Simulation summary

At the PBEsol+DMFT level, Mn5CuGe2 (manganese copper germanide) [Amm2] (uniaxial [010] strain of -2%) shows a largest screened d-shell local moment in the paramagnetic phase of 3.120 μB and a largest instantaneous d-shell magnetic moment of 3.379 μB. According to HSE, the Pd-Ni-Sn compound PdNiSn2 [P2_1/m] (at p = 6 GPa) has a V/N of 17.1 Å3/atom. According to LDA, the Mg-Sn compound Mg4Sn3 [Immm] (at p = 0.5 GPa) has a V/N of 22.6 Å3/atom. According to SCAN, SnCrSrPbO6 [F-43m] (remark: doubtful: the average over energy may be far from the value at the Fermi level itself, and can even change the other way) has a DOS within ~0.2 eV of E_F of 0.408 states/eV per atom. According to r²SCAN, the Hf-Ni-Cu-Ga compound Hf2Ni3CuGa2 [P3m1] (+1.5% strain along the [0001] axis, no transverse cell relaxation) has an average distance from each atom to its closest neighbor of 2.497 Å, a minimum first-shell distance around Ni of 2.408 Å and a maximum distance from Ni to its first-shell neighbors of 2.755 Å. At the GGA-PBEsol level, Co2CdAsP [I4mm] shows a ρ_calc of 7.940 g/cm3, an average distance from each atom to its closest neighbor of 2.363 Å, an a-axis lattice constant of 3.951 Å, a lattice parameter c of 9.009 Å and an average distance from the Cd site to its 16 nearest neighbors of 3.012 Å. At the GGA-PBEsol level, Ag3ZrSe4 (silver zirconium selenide) [Pmm2] shows a DOS within ~0.4 eV of E_F of 0.414 states/eV per atom and an energy relative to the Fmm2 ordering of 16.54 meV/atom. According to HSE, the Pd-Sn compound Pd7Sn3 [C2/m] ((001) plane strained biaxially by +3%) has a calculated bandgap energy of 0.00 eV. According to HSE, Zn3HgS2Se2 [Pmm2] has a ρ_calc of 5.601 g/cm3, an average distance from each atom to its closest neighbor of 2.428 Å, an a-axis lattice constant of 3.996 Å, a b of 4.017 Å, a lattice parameter c of 11.43 Å and an average distance from the Hg site to its 4 nearest neighbors of 2.595 Å. At the rVV10 level, PbAgOBr [P4/nmm] (remark: doubtful: the gap is so narrow that the bands may be crossed or inverted) shows a calculated bandgap energy of 0.02 eV. According to GGA-PBEsol, the Pt-Ag compound PtAg3 [Pm-3m] (at p = 8 GPa) has a V/N of 15.4 Å3/atom. According to BEEF-vdW, HfZrNi2Si4 (hafnium zirconium nickel silicide) [P4mm] (at p = 4 GPa) has a calculated bandgap energy of 0.00 eV.